Calculated properties

| Formula | System | Theory | Remark | Result |
|---|---|---|---|---|
| silicon(IV) oxide (SiO2) | silicon recoil atom, α-quartz structure, bonded to 4 O, 180-atom cell at 0 K, kicked along [0.27 -1 0.73 -0.64], 49° from pointing at a bonded neighbour, on a line that passes 1.2 Å from the O atom 3.3 Å ahead | r²SCAN molecular dynamics | this method missed its lab check in oxides; may depend on what counts as a vacant site | threshold displacement energy for Frenkel pair formation (not necessarily involving the struck atom) 53.8 eV |
| ordered In0.5Ga0.5As | gallium recoil atom, CuAu-ordered zinc blende structure, bonded to 4 As, 144-atom cell at 0 K, kicked along [-0.75 1 0.93], 65° from pointing at a bonded neighbour, on a line that passes 2.0 Å from the In atom 3.6 Å ahead | r²SCAN molecular dynamics | not checked against measurements | threshold displacement energy for any permanent damage 7.93 eV; threshold displacement energy for Frenkel pair formation (not necessarily involving the struck atom) 7.93 eV |